Calculations on the decomposition of adsorbed Ta(CH3O)5(NH2) to adsorbed Ta(CH3O)5(NH) and adsorbed H on the nitrogen-terminated (10-11) face of ε-TaN with optB88-vdW//rev-vdW-DF2 (remark: the same calculation in rev-vdW-DF2 missed its lab check) yield an activation energy (E_a) relative to the adsorbed reactant state of 1.27 eV.